Formula; Space group; Functional; Result
Zr3TeI7; #156; r²SCAN+rVV10; "Zr–Te nearest-neighbor distance 2.84 Å; Zr–I nearest-neighbor distance 2.88 Å"
HfTiZn2In; Amm2; r2SCAN; "Zn–Zn nearest-neighbor distance 2.46 Å; Zn–In nearest-neighbor distance 2.64 Å; Ti–Zn nearest-neighbor distance 2.78 Å; Hf–Zn nearest-neighbor distance 2.85 Å"